Computed values

When Hf5ZrN4 [Pm] is calculated with rSCAN (remark: doubtful: it includes the strain energy of another functional's geometry), the mixing enthalpy with respect to R-3m Hf3N2 and R-3m Zr3N2 is 0.204 meV atom⁻¹.